Calculated properties

We ran HSE06 on an H interstitial near where SiO2 meets the (1-100) face of GaN (1.9 Å inside a-SiO2 from interface 2, coordinated by 1 O (q = +1) or 1 Si (q = -1)) (remark: one site in one model; shallow levels aren't counted; its depth differs with its charge) and found that its stable defect charge at EF − EV = 0, with EV that of GaN is 1 e and its most stable defect charge when the Fermi energy is at the bottom of the GaN conduction band is -1 e.

We ran HISS on a Si dangling bond with three N back-bonds and added SH near the Si3N4 interface on the polar faces of GaN (5.1 Å deep in a-Si3N4 on N-face GaN (000-1), interface 2) (remark: one site in one model; shallow levels aren't counted; a lower structure may be missing; the passivant also bonds to other atoms; its rebonding leaves an atom further out short of a bond; its depth differs with its charge) and found that its stable defect charge at EF − EV = 0, with EV that of GaN is 2 e and its most stable defect charge when the Fermi energy is at the bottom of the GaN conduction band is 0.00 e.

We ran TASK on an N vacancy with added 2 H near the interface of pseudomorphic Al0.25Ga0.75N on GaN(0001) (1.6 Å into the GaN from interface 1, the Ga face, (0001), of GaN against Al0.25Ga0.75N) (remark: one site in one model; shallow levels aren't counted; the passivant doesn't stay bonded at the defect; its depth differs with its charge) and found that its stable defect charge at EF − EV = 0, with EV that of GaN is 3 e and its most stable defect charge when the Fermi energy is at the bottom of the GaN conduction band is -1 e.

When a missing nitrogen atom with 2 added fluorine atoms near the GaN(0001)/HfO2 interface (at a depth of 1.5 Å in GaN, measured from interface 1 between its Ga face (0001) and HfO2) is calculated with TASK (remark: one site in one model; shallow levels aren't counted; includes a wider rearrangement of the stack), the stable defect charge at EF − EV = 0, with EV that of GaN is 1 e and the most stable defect charge when the Fermi energy is at the bottom of the GaN conduction band is -1 e.

When a near-interface V_N in a pseudomorphic Al0.5Ga0.5N/GaN(0001) heterostructure (d = 4.2 Å from interface 1 into GaN, (0001) Ga-face of GaN abutting Al0.5Ga0.5N, NN: 4 Ga) is calculated with TASK (remark: one site in one model; shallow levels aren't counted), the stable defect charge at EF − EV = 0, with EV that of GaN is 1 e and the most stable defect charge when the Fermi energy is at the bottom of the GaN conduction band is -1 e.

When a missing oxygen atom with 2 added hydrogen atoms near the GaN(0001)/Al2O3 interface (4.8 Å deep in a-Al2O3 on Ga-face GaN (0001), interface 1) is calculated with TASK (remark: one site in one model; shallow levels aren't counted; the passivant doesn't stay bonded at the defect; a nearby site is lower; a lower state of another sort isn't counted), the stable defect charge at EF − EV = 0, with EV that of GaN is 4 e and the most stable defect charge when the Fermi energy is at the bottom of the GaN conduction band is 0.00 e.

We ran HSE06 on a Ga vacancy near the GaN(0001)/Al2SiO5 interface (d = 1.5 Å from interface 2 into GaN, (000-1) N-face of GaN abutting Al2SiO5, NN: 4 N) (remark: one site in one model; shallow levels aren't counted; the defect moves or rebonds away from this site; includes a wider rearrangement of the stack) and found that its stable defect charge at EF − EV = 0, with EV that of GaN is 4 e and its most stable defect charge when the Fermi energy is at the bottom of the GaN conduction band is -3 e.